Calculated properties

[r2SCAN+rVV10] TiMoBr6 (space group F222): formation energy per atom = -1.10 eV per atom